We ran r²SCAN+rVV10 on rearranged, initially bare β-Si$_3$N$_4$(0001) with 2.7 N/nm² each replaced by 3 Cl (A = 1.50 nm² per surface cell) (remark: a rebuilt layer, which a real surface needn't reach) and found that its N$_{broken}$ (back bonds, per cell) is 3.

We ran PBE0-D3(BJ)/SMD//B3LYP-D4 on Hf–O bond cleavage in Hf(OH)$_3$-OHf(OH)$_3$ (a cluster model of HfO$_2$) by F⁻ in aqueous solution (1 further explicit water, etchant at 1 mol/L, a path on which the metal first binds the new group) (remark: this method missed its lab check; includes the metal's uptake of water; the metal may hold too few waters; with so few waters the separated reactants lie too high, so the etchant seems too reactive; forms with a further bridge, which can be much lower, were left out) and found that its relative free energy of the product complex (PC) at 25 °C, with the sum of the isolated reactants set to zero is -44.2 kJ mol⁻¹.

When the splitting of a free C$_2$HCl$_3$ molecule into neutral CCl$_2$CH and Cl fragments (parent molecule: trichloroethylene) is calculated with ωB97M-V//ωB97X-D3(BJ) (remark: not checked against measurements), the D_0 is 4.07 eV.

We ran r²SCAN-D4//ωB97X-D3(BJ) on the gas-phase ligand exchange Ir(acac)(CO)2 + AlH3 → IrH(CO)2 + AlH2(acac) (acac: acetylacetonate) (remark: not checked against measurements) and found that its enthalpy of reaction at 298 K is -71.8 kJ mol⁻¹.

When the band of the antisymmetric deformation of SiH3 bonded to Si (mixed with the scissor of SiH2 bonded to C and Si; 2 modes per cell) at the reacting site after the step Si2H6(g) → Si2H5* + H* (at the two atoms of one dimer (bare Si and bare C)) on clean Si(001)-2×1 (2.4 nm² cell) is calculated with PBEsol (remark: not checked against measurements; the product may have lower forms), the IR intensity per cell with the field normal to the surface is 40 km/mol.

We ran r²SCAN+rVV10 on the reaction C3H9Si* + H2 → C3H10Si + H* at a full inhibitor layer of chlorotrimethylsilane (bound by SiMe3Cl + H* → SiC3H9* + HCl; 2.7 per nm²) on amorphous Al2O3 with 7.2 OH per nm² (1.11 nm² cell) (remark: one patch of a glass that a learned potential made; the slab has a lower form) and found that its bond distance of the new H-O bond in the final state is 0.96 Å.

We ran ωB97M-V//ωB97X-D3(BJ) on the electron-induced heterolytic cleavage C$_2$H$_5$F → CH$_3$CHF⁺ + H⁻ in the gas phase (parent molecule: fluoroethane) (remark: not checked against measurements) and found that its thermodynamic energy threshold E$_{thr}$ at 0 K is 11.18 eV.

When Ga on In's site in wurtzite InN in P63mc is calculated with HSE06 (remark: this method missed its lab check), the only stable charge state is 0.00 e.

We ran PBE0-D3(BJ)/SMD//B3LYP-D4 on the aqueous cleavage of the Si-Si bond of SiF-Si under the dimer of a nine-atom cage cut from Si(100) and capped with H (a cluster model of silicon) by F⁻ (3 added explicit waters, c(etchant) = 1 mol/L, along the associative path) (remark: this method missed its lab check; in ωB97M-V/SMD it lies below a neighboring minimum, so is no barrier from that side) and found that its activation free energy from the separated reactants to the first transition state (Si–F bond formation) at 25 °C is 34.4 kJ mol⁻¹.

When the dissociation step *CH$_3$CH → *CH$_3$ + *CH on the (110) facet of Mo is calculated with harmonic transition-state theory on optB88-vdW//rev-vdW-DF2 (remark: the same calculation in rev-vdW-DF2 missed its lab check on barriers), the log10 of the forward rate constant in s⁻¹ at 200 °C is 3.7, the log10 of the forward rate constant in s⁻¹ at 300 °C is 5.5, the log10 of the forward rate constant in s⁻¹ at 400 °C is 6.7 and the log10(k$_{rev}$/s⁻¹) at 300 °C, per site at unit coverages is -2.4.

When the etch reaction CoCl2(s) + pyridine(g) → CoCl2(py)(g) (py = pyridine) of bulk CoCl2 in R-3m is calculated with rev-vdW-DF2//r²SCAN+rVV10 (remark: only r2SCAN+rVV10 has a lab check's verdict), the overall reaction energy per removed atom is 0.57 eV.

When the gas-phase reaction MoO2Br2 + Si(CH3)(OSiH3)3 → MoO2(CH3)Br + SiBr(OSiH3)3 (second reactant: a molecular model of a methyl; surface modeled: a low-k organosilicate) is calculated with ωB97X-D3(BJ) (ωB97X-V for some structures) (remark: another of the model's groups binds in the highest saddle, which may lie too low), the entropy of activation at 298 K with respect to the free reactants (singlet channel, 1 bar standard state) is -222.6 J/(mol K) and the zero-point energy of the singlet transition state relative to the separated reactants is 2.1 kJ mol⁻¹.

We ran r²SCAN+rVV10 on a ferroelectric Pca2_1 Hf$_{0.5}$Zr$_{0.5}$O$_2$(001) film sandwiched between Mo(110) electrodes under short-circuit conditions (4-cation-layer monodomain ordered-alloy film, abrupt interfaces, body-centered cubic molybdenum strained to match, cubic fluorite as the polarization reference) (remark: not checked against measurements) and found that its bulk-averaged out-of-plane polar cation–anion offset Δz$_{bulk}$ is 0.29 Å.

We ran r²SCAN+rVV10 on In,Ta co-doped antipolar orthorhombic Pbca HfO$_2$ with 3.12% In and 3.12% Ta on the cation sites (fully relaxed, single Hf$_{30}$InTaO$_{64}$ SQS) (remark: not checked against measurements) and found that its energy relative to the polar orthorhombic Pca2_1 phase is -20.0 meV per formula unit.

We ran PBEsol ΔSCF on r²SCAN geometries on a nearest-neighbor $\mathrm{F_{O}}$–$\mathrm{F_{i}}$ pair in InGaZnO$_4$ (indium gallium zinc oxide) in P2/m (Ga and Zn ordered in rows, charge 0, on the O site with 2 Ga at 1.89 to 1.90 Å and 2 Zn at 1.99 to 2.34 Å, atom: Ga with 4 O at 1.89 to 2.11 Å and 2 F at 1.90 to 1.98 Å, 1.9 Å from the defect) (remark: such values missed their lab check, which had only other elements) and found that its Ga 2p binding energy shift with respect to the pristine bulk is -0.03 eV.

We ran LDA on r²SCAN+rVV10 geometries on an unsupported r-HfO$_2$(111) film (R3, 5 cation layers) (hkl for a 5.1 × 5.1 × 5.1 Å cell, 1 × (F⁻ added on the + face, O → F on the − face) per 44 Å² cell) (remark: not checked against measurements; it may have no barrier to the lower form; rough, as the bare film leaves this phase; only metastable) and found that its reaction energy per pair of surface charges added to the bare film, consuming HF and releasing H$_2$O (negative = favorable) is -2.525 eV.

When the reaction [C2H3O2]* + Hf(OiPr)4 → OiPr* + [C2H3O2]Hf(OiPr)3 (Hf(OiPr)4 = tetraisopropoxohafnium) at a full inhibitor layer of acetic acid (bound by AcOH + OH* → C2H3O2* + H2O; 3.4 per nm²), less one molecule per cell, on amorphous SiO$_2$ with 4.1 OH/nm² (supercell area 1.45 nm², p$_{gas}$ = 10 Pa) is calculated with transition-state theory on HSE06-D3(BJ)//r²SCAN+rVV10 (remark: not checked against measurements; an unconfirmed saddle; one patch of a glass that a learned potential made; the slab has a lower form; with estimated vibrations), the log10 k$_{fwd}$ (k$_{fwd}$ in s⁻¹, adsorbed reactant) at 250 °C is 4.0.

When a free-standing (-101) film of 8 cation layers cut from monoclinic (P21/c) Hf0.5Zr0.5O2 (Hf and Zr in alternate planes, with 5 H2O taken up on each face per 35 Å² cell) is calculated with PBEsol on r²SCAN+rVV10 geometries (remark: the same calculation in r2SCAN+rVV10 missed its lab check), the surface energy σ (mean of both faces, relative to the crystal and free H2O at 0 K) is -0.96 J/m² and the total-energy change on adsorption per H$_2$O added to the pristine slab (negative if stabilizing) is -1.032 eV.

When the etch step *La + *OH + HBr(g) → *La-Br + H2O(g) (HBr turning OH into H2O) on hydroxylated hexagonal La2O3(0001), with 10.0 OH per nm² (A = 1.20 nm² per surface cell) is calculated with r²SCAN+rVV10 (remark: the surface has many forms, and lower ones may exist; the surface is metastable, as it has a lower form), the length of the La–Br bond formed in the reaction, in the product geometry is 3.35 Å.

When substitutional F on the O site in amorphous In-Ga-O (In:Ga = 1:1) (O site originally coordinated by Ga (1.84 Å) and two In (2.02, 2.21 Å), E$_F$ at the CBM, referenced to ½F$_2$ and ½O$_2$) is calculated with HISS (remark: a learned potential made the glass; not checked against measurements; one site in one model), the formation energy in charge state +1 is -0.56 eV and the formation energy in charge state -1 is 0.20 eV.

When the BF* + H* -> HF* + B* step on the Ir(111) slab is calculated with rev-vdW-DF2 (remark: the saddle is only one stage's, and another may be higher; DFT didn't follow the whole path), the transition-state B–F bond length for the bond being broken is 1.70 Å, the fluorine-hydrogen distance in the activated complex (bond being formed) is 1.00 Å, the imaginary frequency of the transition state (magnitude, rigid slab) is 151 1/cm, the net Bader charge of the adsorbate at the transition state is 0.56 e and the ZPE correction to the forward barrier is 0.00 eV.

When a C atom (in C6H6N; bonded to H and 2 C, and to W of the surface; C-C 1.43 to 1.46 Å, C-surface W 2.49 Å) of the adsorbed product of the step aniline → NHPh* + H* (aniline dissociates at a bond to H) on bare W(110) slab (areal coverage of 0.88 per square nanometer) is calculated with RPBE ΔSCF on r²SCAN+rVV10 geometries (remark: its lab check passed, but had no case like this; the product may have lower forms), the binding energy E$_b$ of the carbon 1s level with respect to the Fermi energy after calibration to one experimental line is 284.50 eV.

We ran r²SCAN ΔSCF on r²SCAN+rVV10 geometries on an O atom (bonded to C, and to Ru of the surface) of intact adsorbed tBuCOOH on Ru(0001) with one hcp-bound O atom per four top-layer Ru atoms (2×2 periodicity) (areal coverage of 0.99 per square nanometer) (remark: not checked against measurements) and found that its core-level O 1s binding-energy shift (relative to O bonded to C in gaseous tBuCOOH, after adding the adsorbate-free surface's work function) is -0.57 eV, its initial-state part of the O 1s shift (relative to O bonded to C in gaseous tBuCOOH, after adding the adsorbate-free surface's work function) is 2.07 eV and its final-state (screening) part of the O 1s shift (relative to O bonded to C in gaseous tBuCOOH, after adding the adsorbate-free surface's work function) is -2.64 eV.

When NCCN* dissociation to 2 CN* on Rh(211) is calculated with RPBE//rev-vdW-DF2 (remark: not checked against measurements), the ΔE$_{rxn}$ (species adsorbed separately) is -1.77 eV.

When migration of the Li interstitial in C-type yttrium sesquioxide (path: the lowest for long-range travel, charge +1) is calculated with HSE06 (remark: not checked against measurements), the migration energy is 0.89 eV, the ΔV$_m$ (> 0 if the migration barrier rises under compression) is -2.7 Å³, the biaxial strain sensitivity of the activation energy for migration, (001) plane, tension positive is 26 meV/%, the lower limit over orientations of the slope of hopping barrier versus tensile strain, uniaxial loading along [110] is -3 meV/% and the largest (most positive) strain coefficient of the migration energy among orientations, under uniaxial tension along [110] is 24 meV/%.

We ran ωB97M-V//ωB97X-D3(BJ) on F atom loss from gas-phase ZnF$_2$⁻ to give ZnF⁻ (remark: not checked against measurements) and found that its energy change on dissociation at 0 K is 4.05 eV.

When gaseous AlH3(SMe2)⁺ (doublet, cation of: (dimethyl sulfide)trihydridoaluminium) is calculated with ωB97X-D3(BJ), the smallest aluminum–hydrogen internuclear separation (central atom to ligand) is 1.555 Å, the maximum centre-to-ligand Al–H distance is 1.672 Å, the distance between Al and S is 2.312 Å, the smallest angle between two Al–H bonds at the same Al atom is 53 °, the largest H–Al–H bond angle is 132 ° and the minimum H-Al-S angle is 105 °.

We ran scalar-relativistic Hartree-Fock on an isolated pair of neutral Tc and Pb atoms (lowest electronic state found, relative to the separate atoms) (remark: not checked against measurements; lacks spin-orbit coupling, which matters here) and found that its interaction energy at a separation of 1.8 Å is 13.54 eV, its interaction energy at a separation of 2 Å is 5.799 eV, its interaction energy at a separation of 2.2 Å is 1.934 eV and its interaction energy at a separation of 2.4 Å is 0.121 eV.

We ran ωB97M-V//ωB97X-D3(BJ) on gaseous GeH3(CF3) (name: (trifluoromethyl)germane) (remark: the ion is at best metastable) and found that its Ge 4p AO contribution to the excess-electron MO (optimized anion) is 38 %, its H 1s AO contribution to the excess-electron MO (optimized anion) is 19 %, its Ge 4s AO contribution to the excess-electron MO (optimized anion) is 15 %, its C 2s AO contribution to the excess-electron MO (optimized anion) is 10 %, its C 2p AO contribution to the excess-electron MO (optimized anion) is 7 % and its F 2p AO contribution to the excess-electron MO (optimized anion) is 5 %.

We ran r²SCAN+rVV10 on the reaction Si-Si + H2O → Si-OH + H-Si of one molecule with one Si-Si bond in a-SiO_x with x = 1.75 (simulation cell: Si$_{40}$O$_{70}$) (for the bond with the lowest-energy transition state found) (remark: barely checked against measurements; the glass is a bond-switching model; probably about 0.2 eV too low, to judge by coupled cluster on molecules) and found that its ΔE‡ relative to the molecule's lowest minimum beside the bond is 2.05 eV.

We ran DD-r²SCAN on migration of the P interstitial in zinc-blende Si$_{0.5}$Ge$_{0.5}$ (an ordered alloy, path: the lowest for long-range travel, charge +1) (remark: a rival form or path lies close; not checked against measurements) and found that its ΔV$_m$ (> 0 if the migration barrier rises under compression) is -3.4 Å³, its rate of change of the diffusion barrier with equibiaxial tensile strain in the (001) plane, lowest value over orientations is -14 meV/%, its maximum ∂E$_m$/∂ε$_{biax}$ over orientations, (001) plane, tensile strain positive is 78 meV/%, its lower limit over orientations of the slope of hopping barrier versus tensile strain, uniaxial loading along [110] is -75 meV/% and its largest (most positive) strain coefficient of the migration energy among orientations, under uniaxial tension along [110] is 96 meV/%.

We ran a collision-limit estimate on r²SCAN-D4//PBE0-D3(BJ) on the gas-phase reaction [LiEt]2 → 2 LiEt (remark: not checked against measurements) and found that its log10 of an upper bound on the high-pressure rate constant in s⁻¹ at 200 °C is -3.1, its log10 of an upper bound on the high-pressure rate constant in s⁻¹ at 300 °C is 0.6 and its log10 of an upper bound on the high-pressure rate constant in s⁻¹ at 400 °C is 3.3.